Calculated properties

When a Zn atom (bonded to 4 O; 3.32 Å from the defect) at an O vacancy (charge 0; the missing O was bonded to 1 In and 2 Ga; nearest metals Ga at 1.5 Å, In at 1.7 Å, Ga at 2.5 Å, Zn at 3.3 Å and In at 3.4 Å) in low-density amorphous structure of InGaZnO4 at 5.53 grams per cubic centimetre is calculated with LAK on r2SCAN geometries (remark: such values missed their lab check; a learned potential made the glass), the C_Q (e²qQ/h) of ⁶⁷Zn is 21.1 MHz.
We ran r2SCAN with semicore states on a Zn atom (bonded to 4 O at 1.91 to 2.08 Å) (the 3rd highest in coupling of 3 such) in amorphous In-Ga-Zn oxide (In:Ga:Zn = 2:2:1) (defect-free, quenched sample 1) (remark: such values missed their lab check; a learned potential made the glass) and found that its C_Q (e²qQ/h) of ⁶⁷Zn is -23.3 MHz.
We ran r²SCAN on a Zn atom (bonded to 4 O at 1.91 to 1.99 Å) (the lower in coupling of 2 such) in amorphous InGaZnO_x (In/Ga/Zn molar ratio 5/1/6) (defect-free, melt-quenched sample 2) (remark: such values missed their lab check; a learned potential made the glass) and found that its C_Q (e²qQ/h) of ⁶⁷Zn is -14.6 MHz and its EFG tensor asymmetry is 0.68.
When a Zn atom (neighbours O at 1.91, 1.97 and 2.08 Å; H at 1.61 Å; nearest metal Zn at 3.03 Å; 1.61 Å from the defect) at an O vacancy holding one H (charge -1; as H on metal; the missing O was bonded to 2 In and 1 Zn; nearest metals Zn at 1.8 Å, In at 2.1 Å, In at 2.3 Å, In at 3.3 Å and In at 3.4 Å) in amorphous InGaZnO_x (In/Ga/Zn molar ratio 2/1/3) is calculated with r²SCAN (remark: such values missed their lab check; a learned potential made the glass; metals trap two of the electrons, and in HSE06 such forms are almost never as stable as charge +1; includes a lasting rearrangement of the glass; the sign means little, as η is near 1), the C_Q (e²qQ/h) of ⁶⁷Zn is 25.5 MHz and the EFG tensor asymmetry is 0.89.